DD-r2SCAN predicts that a pair made of a vacancy on the O sublattice and a C atom occupying an O lattice site in m-HfO$_{2}$ (on the O site with 4 Hf neighbours at a mean 2.20 Å and the O site with 3 Hf neighbours at a mean 2.08 Å, net spin 0 μB at charge 0 and 1 μB at charge -1) (remark: such values missed their lab check) has a vertical luminescence energy for conduction-band electron capture, initial defect charge 0 of 0.54 eV and a Franck-Condon photoionization energy for electron release from charge -1 of 2.72 eV. HISS predicts that a C atom occupying an O lattice site in ordered Hf$_{0.5}$Zr$_{0.5}$O$_{2}$ (Pc) (on the O site with 2 Hf + 2 Zr neighbours at a mean 2.19 Å, net spin 1 μB at charge +3 and 0 μB at charge +2) (remark: it has rearranged away from the named sites; such values missed their lab check) has a vertical luminescence energy for conduction-band electron capture, initial defect charge +3 of 1.72 eV and a Franck-Condon photoionization energy for electron release from charge +2 of 4.15 eV. DD-r2SCAN gives Fe on Si's site in 3C-SiC (F-43m) (net spin 4 μB at charge 0 and 5 μB at charge -1) (remark: such values missed their lab check) a vertical luminescence energy for conduction-band electron capture, initial defect charge 0 of 1.19 eV, a Franck-Condon photoionization energy for electron release from charge -1 of 1.77 eV, a vertical emission energy for radiative capture of a hole by the defect in charge state -1 of 0.84 eV and a vertical optical transition energy for hole ionization at q = 0 of 1.41 eV.